DFT results

Hf3Ta3Ti2 (Pmma), 2 + 2 superlattice | PBE | mean nearest-neighbour (NN) distance of hafnium for a coordination number of 8 3.002 Å